DFT results

Within DFT (r2SCAN), InGa2AlSb2As2 (Cm) is found to have a conduction-band effective mass of 0.05 m_0.
Li2InGaSe2Te2 (#5) was studied in DFT (r2SCAN), where its conduction-band effective mass equals 0.26 m_0.
Within DFT (r2SCAN), Li2ZnGeTe2Se2 (P1) (remark: doubtful) is found to have a conduction-band effective mass of 0.70 m_0.
Al3PAs2 (P63mc) was studied in AK13, where its conduction-band effective mass equals 0.41 m_0.
GeSn2S5Se (#156) was studied in r2SCAN+D3(BJ), where its conduction-band effective mass equals 0.43 m_0.
ScAgHfS4 (Imma) was studied in DFT (PBEsol), where its conduction-band effective mass equals 0.23 m_0.
Al6P4AsSb (#156) was studied in HISS, where its conduction-band effective mass equals 0.35 m_0.
Within DFT (PBEsol), CsRbH4P2 (#6) is found to have a conduction-band effective mass of 0.72 m_0.
Within DFT (r2SCAN), SrMg2Sb2O8 (#148) is found to have a conduction-band effective mass of 0.39 m_0.
Within AK13, AgCuIn2SeS3 (#1) is found to have a conduction-band effective mass of 0.21 m_0.
LaNbS4 (#15) was studied in DFT (PBEsol), where its conduction-band effective mass equals 0.38 m_0.
Ca2S5O (#5) was studied in hybrid DFT (HSE06), where its conduction-band effective mass equals 0.96 m_0.
ScZn2BiO6 (#146) was studied in DFT (LDA), where its conduction-band effective mass equals 0.31 m_0.
Within r2SCAN+D3(BJ)-ATM, Zn2GeTe4 (#121) is found to have a conduction-band effective mass of 0.50 m_0.
ScAlF6 (Fm-3m) was studied in hybrid DFT (HSE06) (remark: doubtful), where its conduction-band effective mass equals 6.31 m_0.
Within mBEEF, Rb2Na2ThO4 (#12) is found to have a conduction-band effective mass of 0.63 m_0.
Within hybrid DFT (HSE06), MgTiF6 (#12) (remark: doubtful) is found to have a conduction-band effective mass of 6.22 m_0.
Within DFT (PBEsol), TiSn3S5Se3 (#156) (remark: doubtful: the gap is so narrow that the bands may be inverted) is found to have a conduction-band effective mass of 0.50 m_0.
Within DFT (r2SCAN), Pb4CdTe2Se3 (Cm) is found to have a conduction-band effective mass of 0.24 m_0.
K6PbGeSe6 (Cm) was studied in TASK, where its conduction-band effective mass equals 0.73 m_0.
AgC2N3 (#63) was studied in SOGGA, where its conduction-band effective mass equals 0.46 m_0.
Sc7AlN8 (Cmmm) was studied in DFT (r2SCAN) (remark: doubtful), where its conduction-band effective mass equals 0.26 m_0.
Within rev-vdW-DF2, K2Li2HfTe4 (#21) is found to have a conduction-band effective mass of 0.97 m_0.
Au3VSSe3 (#160) was studied in MN12-L (remark: doubtful: the gap is so narrow that the bands may be inverted), where its conduction-band effective mass equals 0.46 m_0.